First-principles data

Task: estimate the harmonic transition-state theory on optB88-vdW//rev-vdW-DF2 result for the reaction Ru(cod)(CO)3* → Ru(cod)(CO)2* + CO* on Ru(0001) precovered with 10.1 H per nm² (1.59 nm² cell, cod: 1,5-cyclooctadiene) (remark: the same calculation in rev-vdW-DF2 missed its lab check on clean surfaces' barriers; the search may have missed a lower arrangement of the layer; may be too fast, as any rise to the separated fragments isn't counted).
Answer: log10 of the reactive sticking coefficient at 300 °C, neglecting site blocking by the layer 0.0

Task: estimate the harmonic transition-state theory on optB88-vdW//rev-vdW-DF2 result for the conversion of adsorbed Ir(acac)3 into adsorbed Ir(CH₃C(O)CC(CH₃)O)(acac)2 plus adsorbed H on Ir(111) covered beforehand with 3.1 C₂H₅ per nm² (1.61 nm² cell, acac: acetylacetonate) (remark: the same calculation in rev-vdW-DF2 missed its lab check on clean surfaces' barriers; the barrier may be too high, as the path starts above the reactants' lowest state; any barrier to entering the layer is left out; may be too fast, as any rise to the separated fragments isn't counted).
Answer: log10 of the reactive sticking coefficient at 300 °C, neglecting site blocking by the layer -3.5